Simulation summary

Pb2CdS3(100) surface (space group Immm, #71) (6.0 Å slab) was studied in DFT-r2SCAN, where its mean NN distance equals 2.783 Å, its slab thickness between the outermost nuclei equals 4.068 Å and its closest atom–atom distance equals 2.674 Å.
The (001) surface of YNiGe2 (space group Cmcm) (8.3 Å film) was studied in DFT-r2SCAN, where its mean NN distance equals 2.505 Å, its slab thickness between the outermost nuclei equals 6.477 Å and its closest atom–atom distance equals 2.308 Å.
Within DFT-r2SCAN, the (100) surface of Ga4NPAs2 (space group I-42m) (8.0 Å film) is found to have a mean NN distance of 2.134 Å, a slab thickness between the outermost nuclei of 5.973 Å and a closest atom–atom distance of 1.909 Å.
Within DFT-r2SCAN, NiSnBi(11-20) surface (space group R-3m, #166) (8.5 Å slab) is found to have a mean NN distance of 2.570 Å, a slab thickness between the outermost nuclei of 6.617 Å and a closest atom–atom distance of 2.500 Å.
Within DFT-r2SCAN, the (11-20) surface of TiNb3C3 (space group R3m) (6.2 Å film) is found to have a mean NN distance of 2.054 Å, a slab thickness between the outermost nuclei of 4.669 Å and a closest atom–atom distance of 1.965 Å.
NbRu3(0001) surface (space group P63/mmc, #194) (8.7 Å slab) was studied in DFT-r2SCAN, where its mean NN distance equals 2.568 Å, its slab thickness between the outermost nuclei equals 6.449 Å and its closest atom–atom distance equals 2.557 Å.
Within DFT-HSE06, Ge2STe(100) surface (space group P21/m, #11) (5.8 Å slab) is found to have a mean NN distance of 2.536 Å, a slab thickness between the outermost nuclei of 3.121 Å and a closest atom–atom distance of 2.346 Å.
Within DFT-r2SCAN, MgRh3In2(10-10) surface (space group P-3m1, #164) (15.5 Å slab) is found to have a mean NN distance of 2.693 Å, a slab thickness between the outermost nuclei of 14.25 Å and a closest atom–atom distance of 2.604 Å.
Within DFT-HSE06, RbBaHgBi(110) surface (space group F-43m, #216) (8.9 Å slab) is found to have a mean NN distance of 3.575 Å, a slab thickness between the outermost nuclei of 7.079 Å and a closest atom–atom distance of 3.486 Å.
Within DFT-HSE06, the (100) surface of Be2Zn3SSe4 (space group I-4m2) (7.6 Å film) is found to have a mean NN distance of 2.267 Å, a slab thickness between the outermost nuclei of 6.516 Å and a closest atom–atom distance of 2.039 Å.
Zr4Co(010) surface (space group Ibam, #72) (12.6 Å slab) was studied in DFT-r2SCAN, where its mean NN distance equals 2.653 Å, its slab thickness between the outermost nuclei equals 10.79 Å and its closest atom–atom distance equals 2.519 Å.
Within DFT-r2SCAN, Sr3Co2O4Cl2(101) surface (space group I4/mmm, #139) (3.8 Å slab) is found to have a mean NN distance of 2.287 Å, a slab thickness between the outermost nuclei of 3.945 Å and a closest atom–atom distance of 1.902 Å.